With PBEsol, we obtain for In2 S6 Zr3 (space group C2/m, No. 12) (-0.75% biaxial strain in the (010) plane) a volume of 22.2 Å³ per atom.